| Crystal | Space group | Theory | Remark | Enthalpy of mixing ΔH_mix from the P-3m1 end members CaGe2 and CaSi2 [meV/atom] |
|---|---|---|---|---|
| CaSiGe | P3m1 | DFT-r2SCAN | doubtful: it includes the strain energy of another functional's geometry | 14.33 |
| Ca3SiGe5 | R3 | DFT-PBEsol | doubtful: it includes the strain energy of another functional's geometry | 5.329 |